Q: What does RPBE on rescaled r²SCAN geometries give for a freestanding 1.28-nm-thick (0001)-oriented thin film of CW (P6̄m2) (9 atomic layers, both faces W-terminated, 300 K, current along [1-100]) (remark: not checked against measurements)?
A: The ballistic conductance per width is 6.65 G₀/nm, the ballistic conductance per cross-sectional area is 0.401 ×10¹⁵ S/m², the ratio to the bulk's ballistic conductance per area is 1.46 and the ratio to the bulk's conductivity (at the same constant relaxation time) is 1.48.

Q: What does r²SCAN give for a freestanding 0.67-nm-thick (110)-oriented thin film of Mo (Im3̄m) (3 atomic layers, 300 K, current along [1-1-1]) (remark: not checked against measurements)?
A: The ballistic conductance per width is 13.4 G₀/nm, the ballistic conductance per cross-sectional area is 1.56 ×10¹⁵ S/m², the ratio to the bulk's ballistic conductance per area is 1.29 and the ratio to the bulk's conductivity (at the same constant relaxation time) is 1.06.

Task: estimate the r²SCAN result for a freestanding 1.74-nm-thick (111)-oriented thin film of CoSi₂ (Fm3̄m) (17 atomic layers, both faces Si-terminated and cut 1.53 Å above the next Si layer, 300 K, current along [10-1]) (remark: not checked against measurements).
Answer: ballistic conductance per width 15.7 G₀/nm, ballistic conductance per cross-sectional area 0.700 ×10¹⁵ S/m², ratio to the bulk's ballistic conductance per area 0.876 and ratio to the bulk's conductivity (at the same constant relaxation time) 0.760

Q: What does r²SCAN give for a freestanding 1.75-nm-thick (0001)-oriented thin film of MoP (P6̄m2) (11 atomic layers, both faces Mo-terminated, 300 K, current along [11-20]) (remark: not checked against measurements)?
A: The ballistic conductance per width is 12.5 G₀/nm, the ballistic conductance per cross-sectional area is 0.553 ×10¹⁵ S/m², the ratio to the bulk's ballistic conductance per area is 0.922 and the ratio to the bulk's conductivity (at the same constant relaxation time) is 0.601.